Simulation summary

We ran r2SCAN on the (100) surface of TiMo (space group Cmmm) (7.9 Å film) (remark: doubtful: it includes the strain energy of another functional's geometry) and found that its surface energy is 2.6 J/m².